compound & space group & system & method & result \\
\hline
Sr4HgPb2 & R-3m & - & r2SCAN & length of lattice vector a 5.717 angstrom; c lattice constant 27.99 angstrom; density ρ 6.070 g/cc; ⟨d$_{NN}$⟩ 3.475 angstrom; smallest interatomic separation 3.465 angstrom \\
InSnI3 & Cmcm & Br substituting for I (site 2 of 2), 1 in 18 & HSE06 & length of lattice vector a 4.588 angstrom; length of lattice vector b 15.19 angstrom; c lattice constant 11.77 angstrom; average distance from the impurity site to the 4 nearest atoms 3.307 angstrom; relative change in volume per atom -0.531 % \\
CaGe$_{3}$Rh & I4mm, no. 107 & Cd dopant on a Ca site, 1 in 5 & r2SCAN & length of lattice vector a 4.303 angstrom; c lattice constant 10.35 angstrom; average distance from the impurity site to the 17 nearest atoms 3.362 angstrom; relative change in volume per atom -0.710 % \\
CsCl-type RuSi & Pm-3m & Cr substituting for Ru, 1 in 16 & r2SCAN & length of lattice vector a 2.910 angstrom; average distance from the impurity site to the 8 nearest atoms 2.450 angstrom; relative change in volume per atom -0.675 % \\